Calculated properties

Q: What does r²SCAN give for Ca substituting for Na (6-fold site) in Fr2Na3I5 [C2/m] (1 in 9)?
A: The cell parameter a is 17.68 angstrom, the cell length b is 5.031 angstrom, the unit-cell parameter c is 12.42 angstrom, the ⟨dNN⟩ (dopant site, 6-fold coordination) is 3.216 angstrom and the relative variation of the volume per atom is 0.996 %.

Q: What does r²SCAN give for La2Pt3Ga4Al [P-4m2]?
A: The cell parameter a is 4.279 angstrom and the unit-cell parameter c is 10.74 angstrom.

Q: What does r²SCAN give for P replacing As (site 3 of 5) in As5 Ga6 In2 Sb3 [P3m1, #156] (substituted fraction x = 1/15)?
A: The cell parameter a is 4.181 angstrom, the unit-cell parameter c is 27.85 angstrom, the ⟨dNN⟩ (dopant site, 4-fold coordination) is 2.446 angstrom and the relative variation of the volume per atom is -0.466 %.

Q: What does GGA-PBEsol give for Nb replacing Ir in Cr1 Ir3 [Pm-3m, #221] (4.17% Nb doping)?
A: The cell parameter a is 3.786 angstrom, the ⟨dNN⟩ (dopant site, 12-fold coordination) is 2.704 angstrom and the relative variation of the volume per atom is 0.795 %.

Q: What does r²SCAN give for CdHg4Zn3Te8 [Cmm2]?
A: The cell parameter a is 9.070 angstrom, the cell length b is 9.070 angstrom and the unit-cell parameter c is 12.74 angstrom.

Q: What does r2SCAN+rVV10 give for Se substituting for Te (site 3 of 3) in GeBi4STe6 [P-3m1] (1 in 18)?
A: The cell parameter a is 4.291 angstrom, the unit-cell parameter c is 24.05 angstrom, the ⟨dNN⟩ (dopant site, 6-fold coordination) is 3.021 angstrom and the relative variation of the volume per atom is -0.694 %.

Experimentally, Zr2Si (I4/mcm) has a = 6.609 Å (tetragonal).
Q: What does r²SCAN give for Zr2Si [I4/mcm]?
A: The cell parameter a is 6.632 angstrom and the unit-cell parameter c is 5.293 angstrom.

Q: What does GGA-PBEsol give for Hg2 Se3 Zn1 [Cm, #8]?
A: The cell parameter a is 7.331 angstrom, the cell length b is 12.64 angstrom, the unit-cell parameter c is 4.201 angstrom, the D_calc is 7.320 g/cm^3, the average nearest-neighbor distance is 2.517 angstrom and the mean bond length at the Zn site for 4-fold coordination is 2.459 angstrom.

Task: estimate the r²SCAN result for Sb replacing N (site 2 of 4) in Al1 As2 Ga5 N4 [Cm, #8] (substituted fraction x = 1/12).
Answer: cell parameter a 13.08 angstrom, cell length b 3.513 angstrom, unit-cell parameter c 8.251 angstrom, ⟨dNN⟩ (dopant site, 4-fold coordination) 2.529 angstrom and relative variation of the volume per atom 5.309 %

Q: What does HSE give for Al2 O8 Sn1 W1 [Cm, #8]?
A: The cell parameter a is 12.16 angstrom, the cell length b is 3.773 angstrom and the unit-cell parameter c is 6.454 angstrom.

Q: What does r2SCAN+D3(BJ) give for P replacing Te (next to 3 Sb) in Bi1 Sb2 Te3 [P-3m1, #164] (substituted fraction x = 1/18)?
A: The cell parameter a is 4.315 angstrom, the unit-cell parameter c is 24.08 angstrom, the ⟨dNN⟩ (dopant site, 3-fold coordination) is 2.648 angstrom and the relative variation of the volume per atom is -1.829 %.

Q: What does r²SCAN give for Zr replacing Hf in Hf2 Si4 Ti3 [P21/c, #14] (substituted fraction x = 1/8)?
A: The cell parameter a is 6.787 angstrom, the cell length b is 6.779 angstrom, the unit-cell parameter c is 6.599 angstrom, the ⟨dNN⟩ (dopant site, 7-fold coordination) is 2.816 angstrom and the relative variation of the volume per atom is 0.251 %.

Task: estimate the HSE result for Ge substituting for P in SrTiP2O8 [C2/c] (1 in 8).
Answer: cell parameter a 16.62 angstrom, cell length b 5.233 angstrom, unit-cell parameter c 8.294 angstrom, ⟨dNN⟩ (dopant site, 4-fold coordination) 1.740 angstrom and relative variation of the volume per atom 1.216 %

Task: estimate the r²SCAN result for Co replacing Al (next to 8 Al and 4 Ti) in r-TiAl2 (substituted fraction x = 1/16).
Answer: cell parameter a 3.925 angstrom, unit-cell parameter c 24.00 angstrom, ⟨dNN⟩ (dopant site, 12-fold coordination) 2.741 angstrom and relative variation of the volume per atom -1.888 %

Task: estimate the r²SCAN result for Mg1 N6 Sc5 [C2/m, #12].
Answer: cell parameter a 5.495 angstrom, cell length b 9.514 angstrom, unit-cell parameter c 5.493 angstrom, D_calc 4.088 g/cm^3, average nearest-neighbor distance 2.220 angstrom and conventional unit cell angle β 109.5 degrees

Q: What does r²SCAN give for In1 Ta7 [Cmmm, #65]?
A: The cell parameter a is 6.623 angstrom, the cell length b is 13.12 angstrom and the unit-cell parameter c is 3.392 angstrom.

Q: What does r²SCAN give for Ca2 Rh1 [I4/mcm, #140]?
A: The cell parameter a is 7.010 angstrom and the unit-cell parameter c is 6.269 angstrom.

Q: What does GGA-PBEsol give for Pu1 Te2 [P4/nmm, #129]?
A: The cell parameter a is 4.368 angstrom and the unit-cell parameter c is 8.703 angstrom.

Task: estimate the r²SCAN result for Y substituting for Sr (3-fold site) in Sr5Bi3 [P63/mcm] (1 in 20).
Answer: cell parameter a 9.678 angstrom, unit-cell parameter c 7.549 angstrom, ⟨dNN⟩ (dopant site, 3-fold coordination) 3.236 angstrom and relative variation of the volume per atom -1.443 %

Task: estimate the r²SCAN result for As2 Ga6 P1 Sb3 [P3m1, #156].
Answer: cell parameter a 4.154 angstrom and unit-cell parameter c 20.35 angstrom

Task: estimate the r²SCAN result for Ag1 Ba1 In6 [P4/mmm, #123].
Answer: cell parameter a 5.001 angstrom and unit-cell parameter c 8.903 angstrom

Q: What does r²SCAN give for Hf2 Mo1 Pd1 [Fm-3m, #225]?
A: The cell parameter a is 6.584 angstrom, the D_calc is 13.02 g/cm^3, the average nearest-neighbor distance is 2.851 angstrom and the min. internuclear distance is 2.851 angstrom.

Task: estimate the r²SCAN result for Au replacing Ru (site 2 of 3) in La2 Ru5 Si4 [Fmmm, #69] (5% Au doping).
Answer: cell parameter a 5.918 angstrom, cell length b 10.31 angstrom, unit-cell parameter c 12.71 angstrom, ⟨dNN⟩ (dopant site, 4-fold coordination) 2.568 angstrom and relative variation of the volume per atom 0.211 %

Q: What does r²SCAN give for Te replacing In in hexagonal YInO3 [P63cm, #185] (substituted fraction x = 1/6)?
A: The cell parameter a is 6.306 angstrom, the unit-cell parameter c is 12.28 angstrom, the ⟨dNN⟩ (dopant site, 5-fold coordination) is 2.195 angstrom and the relative variation of the volume per atom is 1.005 %.

Task: estimate the r²SCAN result for Au substituting for Rh (site 1 of 2) in Ca2Rh4NiB4 [Fmmm] (1 in 12).
Answer: cell parameter a 5.469 angstrom, cell length b 9.479 angstrom, unit-cell parameter c 11.17 angstrom, ⟨dNN⟩ (dopant site, 4-fold coordination) 2.291 angstrom and relative variation of the volume per atom 1.058 %

Task: estimate the HSE06+D3 result for Se4 Sn1 Zr1 [P21/m, #11].
Answer: cell parameter a 9.119 angstrom, cell length b 3.787 angstrom, unit-cell parameter c 9.233 angstrom, D_calc 5.481 g/cm^3, average nearest-neighbor distance 2.665 angstrom and conventional unit cell angle β 92.18 degrees

Task: estimate the r²SCAN result for Ga3AlNP3 [Pmm2].
Answer: cell parameter a 3.703 angstrom, cell length b 3.708 angstrom and unit-cell parameter c 10.37 angstrom

When MgNi2Sb (Fm-3m) is measured, a = 6.06 Å (Cu2AlMn type (L21)).
Task: estimate the r²SCAN result for MgNi2Sb [Fm-3m].
Answer: cell parameter a 6.112 angstrom

Task: estimate the r²SCAN result for F replacing O (next to 1 Nb) in Mo1 Nb1 O5 [P4/nmm, #129] (substituted fraction x = 1/20).
Answer: cell parameter a 7.001 angstrom, unit-cell parameter c 4.038 angstrom, mean shortest interatomic distance from the doping site 2.058 angstrom and relative variation of the volume per atom 0.927 %

Q: What does r²SCAN give for Sn replacing Al (7-fold site) in Al3 Cu2 Sr1 [Cmcm, #63] (substituted fraction x = 1/12)?
A: The cell parameter a is 10.57 angstrom, the cell length b is 8.180 angstrom, the unit-cell parameter c is 5.165 angstrom, the ⟨dNN⟩ (dopant site, 7-fold coordination) is 2.756 angstrom and the relative variation of the volume per atom is 1.762 %.

Q: What does r²SCAN give for Au substituting for Al in alpha-Al2O3 [R-3c] (1 in 16)?
A: The cell parameter a is 4.812 angstrom, the unit-cell parameter c is 13.11 angstrom, the ⟨dNN⟩ (dopant site, 6-fold coordination) is 2.133 angstrom and the relative variation of the volume per atom is 3.381 %.

Q: What does HSE give for Be replacing Mg in Mg2 N3 P1 [Cmc21, #36] (substituted fraction x = 1/16)?
A: The cell parameter a is 9.616 angstrom, the cell length b is 5.590 angstrom, the unit-cell parameter c is 4.719 angstrom, the ⟨dNN⟩ (dopant site, 4-fold coordination) is 1.877 angstrom and the relative variation of the volume per atom is -1.641 %.